First-principles data

## unterminated rutile TiO2(110), recoil ejection of O from the surface, O sitting 1.11 Å below the top atom, 3-fold coordinated to substrate Ti, kicked straight out along the normal, lateral cell area 1.15 nm², 0 K
r²SCAN molecular dynamics results
remark: not checked against measurements
outward E_kin of O after escape (estimate for 11.02 eV recoil): 0.52 eV
outward E_kin of O after escape (estimate for 12.87 eV recoil): 2.59 eV